First-principles data

* ordered Ta₀.₅Nb₀.₅C (110) surface (space group P4/mmm), t_film = 8.9 Å: r2SCAN+rVV10 (remark: doubtful) density of states N(E) averaged over approximately EF ± 0.2 eV 0.400 states/eV per atom
* KNi2Se2 (space group I4/mmm), (100) surface, 5.8 Å film: LDA density of states N(E) averaged over approximately EF ± 0.2 eV 1.198 states/eV per atom
* MgGeO₃, (100) film, approximately 11 Å thick, indexed in the ordered unit cell, with Te on the outermost O sites: PBEsol (remark: doubtful) density of states N(E) averaged over approximately EF ± 0.2 eV 0.193 states/eV per atom
* BiInSb₂Te₆ (space group Cm): LDA (remark: doubtful) density of states N(E) averaged over approximately EF ± 0.2 eV 0.081 states/eV per atom
* PtPdSi (100) surface (space group C2/m), t_film = 13.1 Å: optB88-vdW density of states N(E) averaged over approximately EF ± 0.2 eV 0.301 states/eV per atom
* rock salt LuSe (space group Fm-3m): PBE density of states N(E) averaged over approximately EF ± 0.2 eV 0.484 states/eV per atom, average Fermi velocity 8.464 10⁵ m/s
* WP (11-20) surface (space group P-6m2), t_film = 4.8 Å: LDA density of states N(E) averaged over approximately EF ± 0.2 eV 0.286 states/eV per atom
* PdNiGaAs (space group Pmn21), (100) surface, 7.0 Å film: PBEsol density of states N(E) averaged over approximately EF ± 0.2 eV 0.504 states/eV per atom
* AgCuAl₂ (11-20) surface (space group P-6m2), t_film = 7.1 Å: PBEsol (remark: doubtful) density of states N(E) averaged over approximately EF ± 0.2 eV 0.322 states/eV per atom
* half-Heusler MgCuSn (110) surface, t_film = 8.7 Å: rev-vdW-DF2 (remark: doubtful) density of states N(E) averaged over approximately EF ± 0.2 eV 0.552 states/eV per atom
* Ru (10-10) surface, t_film = 9.3 Å: AM05 density of states N(E) averaged over approximately EF ± 0.2 eV 1.246 states/eV per atom
* ordered Hf₀.₅Ti₀.₅N (space group Pmmn): PBE density of states N(E) averaged over approximately EF ± 0.2 eV 0.361 states/eV per atom
* PtNi3 (space group C2/c), (001) surface, 7.3 Å film: LDA density of states N(E) averaged over approximately EF ± 0.2 eV 1.804 states/eV per atom, spin polarization ratio near the Fermi energy -74.60 %, maximum local spin moment 0.757 μB
* C49 TiSi₂ (001) surface (space group Cmcm), t_film = 8.9 Å: PBE density of states N(E) averaged over approximately EF ± 0.2 eV 0.342 states/eV per atom
* Ta₂W₂Mo (010) surface (space group Fmm2), t_film = 9.1 Å: PBE (remark: doubtful) density of states N(E) averaged over approximately EF ± 0.2 eV 0.711 states/eV per atom
* NiFe (space group C2/m): r2SCAN density of states N(E) averaged over approximately EF ± 0.2 eV 0.690 states/eV per atom, average Fermi velocity 3.775 10⁵ m/s, spin polarization ratio near the Fermi energy -61.81 %, maximum local spin moment 2.863 μB; vs experiment: Fe0.5Ni0.5 (alloy, Fm-3m): ordered moment 2.54 μB (single crystal, for Fe, 300 K, disordered, neutron scattering)
* Mn₂SbPSe₆ (space group R3), sheet, 2L: LDA density of states N(E) averaged over approximately EF ± 0.2 eV 0.507 states/eV per atom, spin polarization ratio near the Fermi energy 46.36 %, maximum local spin moment 3.726 μB
* NiSnAs2 (space group R3m): PBE density of states N(E) averaged over approximately EF ± 0.2 eV 0.629 states/eV per atom, average Fermi velocity 5.132 10⁵ m/s
* Pt₂Pd₄GeSi₂ (110) surface (space group Amm2), t_film = 5.2 Å: r2SCAN density of states N(E) averaged over approximately EF ± 0.2 eV 0.413 states/eV per atom
* Mo5As4 (space group I4/m), (110) surface, 20.3 Å film: r2SCAN density of states N(E) averaged over approximately EF ± 0.2 eV 0.466 states/eV per atom
* Ti2Si3Ge (space group C2): PBE density of states N(E) averaged over approximately EF ± 0.2 eV 0.377 states/eV per atom
* ZrRuSi₂ (space group Pmc2₁): PBEsol density of states N(E) averaged over approximately EF ± 0.2 eV 0.472 states/eV per atom
* Pt2GeSi (space group Pmn21), (100) surface, 3.6 Å film: r2SCAN density of states N(E) averaged over approximately EF ± 0.2 eV 0.532 states/eV per atom
* TiMoC (100) surface (space group I-4m2), t_film = 4.2 Å: PBEsol density of states N(E) averaged over approximately EF ± 0.2 eV 0.718 states/eV per atom